{"formula": "Ru(0001)-(2×2) with 0.25 ML of O in hcp sites", "case": "C atom (bonded to 3 H and C; 5.1 Å above the adsorbate-free surface's top heavy atom; one of 3 alike) of intact adsorbed Mo(NtBu)2(NMe2)2, areal coverage of 0.57 per square nanometer", "xc": "PBEsol ΔSCF on r2SCAN+rVV10 geometries", "remark": "not checked against measurements; the hole is probably overscreened in this small cell; a charge-transfer final state, so the main line may lie higher", "core-level C 1s binding-energy shift (relative to C bonded to 3 H and C in gaseous Mo(NtBu)2(NMe2)2, after adding the adsorbate-free surface's work function) [eV]": 0.69}
{"formula": "hydroxylated α-Al2O3 (0001) with terminal and bridging OH densities of 5.1 and 5.1 nm⁻² respectively", "case": "reaction O-H* + InMe3 → O-InMe2* + CH4 (first ligand exchange), simulation cell of area 1.37 nm²", "xc": "HSE06-D3(BJ)//r2SCAN+rVV10", "remark": "not checked against measurements; includes a rearrangement after desorption", "gaseous product desorption energy [eV]": -0.46}
{"formula": "adsorbate-free Mo(110)", "case": "O atom (in C11H10Co2O5; bonded to C, and to Mo of the surface; one of 2 alike) of the adsorbed product of the step CCTBA → CO* + C11H10Co2O5* (CCTBA dissociates at its Co-C bond), areal coverage of 0.89 per square nanometer", "xc": "r2SCAN+rVV10", "remark": "the product may have lower forms", "d(O–C) [angstrom]": 1.26, "O–Mo(surf) bond length [angstrom]": 2.16, "z − z(top heavy atom of the adsorbate-free surface) [angstrom]": 2.2}
{"formula": "Si–Si bond rupture in aqueous medium with OH⁻ as the etching species (silicon represented by the cluster Si(OH)3–SiF3)", "case": "3 additional explicit H₂O, etchant at 1 mol L⁻¹, associative reaction path", "xc": "ωB97M-V/SMD//B3LYP-D4", "remark": "this method missed its lab check; in ωB97M-V/SMD it lies below a neighboring minimum, so is no barrier from that side", "TS3 Gibbs energy vs. free reactants (2 H transfers, 25 °C) [kJ/mol]": -17.8}
{"formula": "acetylacetone (enol) adsorbed on GaAs(110), with one OH on each top Ga and one H on each top As", "case": "non-dissociative adsorption, θ = 0.74 nm⁻²", "xc": "ωB97M-V//r2SCAN+rVV10", "remark": "not checked against measurements; the surface is metastable, as it has a lower form", "E_slab+ads − E_slab − E_ads,free [eV]": -0.82}
{"formula": "conversion of H3PO4 and Ge(OH)(GeH3)2(OGeH3) to P(O)(OH)2(OGe(OH)(GeH3)2) and GeH3(OH) in aqueous medium", "case": "un-ionized molecules at 1 M in pure water, without explicit solvation", "xc": "PBE0-D3(BJ)/SMD//B3LYP-D4", "remark": "checked against only a few measurements", "free-energy change ΔG from reactants to products at 25 °C [kJ/mol]": -19.1}
{"formula": "reaction SiH2Cl2* → SiHCl2* + H* on Si-terminated CoSi2(111) precovered with 1.8 PF3 per nm²", "case": "A = 1.12 nm²", "xc": "r2SCAN+rVV10//rev-vdW-DF2", "remark": "the same calculation in rev-vdW-DF2 missed its lab check on clean surfaces' barriers", "reaction barrier measured from the adsorbed reactant [eV]": 0.50, "reverse Ea relative to isolated adsorbed products [eV]": 1.69, "transition-state energy relative to the gas-phase reactant [eV]": 0.07}
{"formula": "In-Ga-Zn oxide (amorphous, 2:1:2 metal atomic ratio)", "case": "O atom (bonded to 1 In, 1 Ga and 2 Zn at 1.91 to 2.24 Å), quenched structure 7, no defects", "xc": "HSE06 on r2SCAN geometries", "remark": "such values missed their lab check; a learned potential made the glass", "¹⁷O QCC (C_Q) [MHz]": 2.29}